Computed values

B1 MgO, V_{Mg}–Al_{Mg} center, ground-state structure at each charge state q
functional: HSE
remark: not checked against measurements
relaxation volume (charge -1, Fermi level at the valence band top): -2.2 Å³
relaxation volume (charge -1, Fermi level at the conduction band bottom): -12.5 Å³
slope of the formation energy with tensile biaxial strain in the (001) plane (charge -1, Fermi level at the valence band top, minimum over orientations): 26 meV/%
slope of the formation energy with tensile biaxial strain in the (001) plane (charge -1, Fermi level at the valence band top, maximum over orientations): 41 meV/%
slope of the formation energy with tensile strain under uniaxial stress along [110] (charge -1, Fermi level at the valence band top, minimum over orientations): 5 meV/%
slope of the formation energy with tensile strain under uniaxial stress along [110] (charge -1, Fermi level at the valence band top, maximum over orientations): 34 meV/%

hydroxylated monoclinic HfO₂(-111) with 2.3 terminal and 2.3 bridging OH/nm², reaction O-H* + Ga(NMe2)3 → O-Ga(NMe2)2* + HNMe2 (first ligand exchange), 1.31 nm² supercell
functional: rev-vdW-DF2//r2SCAN+rVV10
remark: not checked against measurements; the reference surface relaxed to a lower form; the surface rearranged as it relaxed
adsorption energy before reaction (negative if bound): -2.67 eV
reaction energy (from the separated reactants to the separated products): -2.45 eV
reaction energy (from the separated reactants to the adsorbed products, before desorption): -3.18 eV
desorption energy of the gaseous product: 0.73 eV

hafnon (HfSiO₄), point defect Ni_{Si}
functional: r²SCAN
unpaired electrons (charge -1): 3
unpaired electrons (charge -2): 2
local moment on the Ni atom (charge -1, in its PAW sphere): 1.95 μB
local moment on the Ni atom (charge -2, in its PAW sphere): 1.61 μB

rhombohedral Bi2Se3 (R-3m), Mo on Bi's site
functional: r2SCAN+rVV10
distance from the Mo atom to its nearest neighbour, Se (charge 0): 2.64 Å
displacement of the Mo atom from the lattice site (charge 0): 0.26 Å